Compound, Space group, Method, Remark, ΔE_mix vs. Amm2 Ca2RuIrSn4 and Amm2 Ca2RuCoSn4 [meV/atom]
Ca4Ru2CoIrSn8, Cm, optB88-vdW, doubtful: it includes the strain energy of another functional's geometry, -0.157